Crystal; Space group; Method; Remark; Result
Ti₃S₄Te₂; P-3m1, #164; r2SCAN; -; theoretical energy gap 0.00 eV
Mg4CdO5; I4/m; PBE+D3(BJ); doubtful; mh* (harmonic average over directions) 1.661 m₀